DFT results

| Crystal | Symmetry | System | Method | Remark | E<sub>vac</sub> − E<sub>F</sub> [eV] | measured |
|---|---|---|---|---|---|---|
| Y-Rh-Au compound Y<sub>3</sub>Rh<sub>2</sub>Au<sub>3</sub> | - | (10-10) slab, thickness: approx. 12 Å, indexing: ordered cell, substitution: Ru for outermost Rh | r²SCAN | - | 3.45 | - |
| Y4Ge2N | I4/mmm | (001) surface, 7.5 Å film | TM | - | 2.75 | - |
| hexagonal iridium (Ir) | P6<sub>3</sub>/mmc, #194 | (0001) surface, 6.6 Å thick film | HISS | - | 5.80 | Ir (Fm-3m): work function 5.3 eV (polycrystal, Richardson value with fitted prefactor, thermionic emission) |
| trigonal cobalt palladium antimonide CoPdSb<sub>2</sub>(10-10) | P-3m1, #164 | 17.1 Å thick film | r2SCAN+rVV10 | - | 4.78 | - |
| Hf4CoAg | P4/mmm | (110) surface, 6.7 Å film | mBEEF | doubtful | 3.89 | - |
| Hf2Ni2Au | P4/mbm | (100) surface, 10.4 Å film | MS-PBEl | - | 3.57 | - |
| Ti-Pd-Ag compound Ti<sub>2</sub>Pd<sub>2</sub>Ag | - | (100) slab, thickness: approx. 15 Å, indexing: ordered cell, substitution: Cu for outermost Pd | r²SCAN | doubtful | 3.72 | - |
| tetragonal Ca-Pd-Cu-Ga compound CaPdCuGa<sub>2</sub>(100) | I-4m2, #119 | 6.4 Å thick film | HISS | - | 3.80 | - |
| inverse Heusler Fe<sub>2</sub>CoAl(110) | - | 8.0 Å thick film | HISS | doubtful: the cells may be in different spin or electronic states, so their differences needn't come from the stated change | 4.88 | - |
| orthorhombic copper titanium germanide CuTiGe(010) | Pnma, #62 | 3.8 Å thick film | LDA | - | 4.45 | - |
| tetragonal Mg-Pd-In compound Mg<sub>3</sub>Pd<sub>2</sub>In(110) | P4/mmm, #123 | 8.7 Å thick film | vdW-DF3-opt1 | - | 4.17 | - |
| Au3SnSb2 | I4/mmm | (100) surface, 6.0 Å film | GGA-PBEsol | - | 4.59 | - |